formula  case  theory  remark  log10 of the zero-point-corrected forward rate per second (at 125 °C)  log10 of the zero-point-corrected forward rate per second (at 400 °C)  log10 of the zero-point-corrected reverse rate per second (at 125 °C)  log10 of the zero-point-corrected reverse rate per second (at 400 °C)
non-defect O atom near the interface of a-InGaZnO$_{4}$ with an a-SiO$_{2}$ overlayer  0.1 Å into the amorphous SiO2 from interface 2, total charge +1, reaction: O-H → H on another O, sought towards the channel's middle  HISS + transition-state theory with a kT/h prefactor  one path at one site in one model; not checked against measurements  3.2  7.4  -2.1  4.3